First-principles data

| formula | space group | case | method | remark | result |
|---|---|---|---|---|---|
| Si4Ge3C | R3m, #160 | Ga-for-Si substitution (site 2 of 2), +3% biaxial strain in the (111) plane, 1/16 doping | MACE-MPA-0 (machine-learned potential) | - | substitution energy -0.07 eV |
| MgZnO2 | C2/m, #12 | Ga-for-Mg substitution (site 2 of 2), substituted fraction x = 1/6 | DFT (r2SCAN) | - | a-axis length 15.69 Å; cell parameter along the b axis 3.021 Å; cell length c 5.235 Å; mean dopant–neighbour distance over the 6 closest atoms 2.086 Å; volumetric strain based on volume per atom 2.501 % |
| PbC2O4 | P-1, #2 | two-dimensional structure, 1L | LAK | doubtful: it includes the strain energy of another functional's geometry | heat of formation -1.34 eV per atom |
| 3R-MoS2 | R3m | sheet, 1 layer | DFT (LDA) | - | orientationally averaged effective hole mass (harmonic average) 0.574 m_e |
| (001)-oriented CdSb surface | Pbca, #61 | d_slab = 12.8 Å | DFT (r2SCAN) | doubtful: it includes the strain energy of another functional's geometry | surface energy σ 0.35 J m-2 |
| SnPS3 | R-3 | sheet, 1 layer | rev-vdW-DF2 | - | average distance from each atom to its closest neighbor 2.221 Å; vertical height h between the lowest and highest atoms 3.367 Å; a-axis length 6.579 Å |
| (0001)-oriented beta-Si3N4 surface | - | d_slab = 5.8 Å | DFT-PBEsol | - | ionisation energy 6.22 eV |
| NbSeSBr2 | P-1, #2 | two-dimensional structure, 1L | PET-OMat-S+D3(BJ) (machine-learned potential) | - | energy of cleavage 0.29 J m-2 |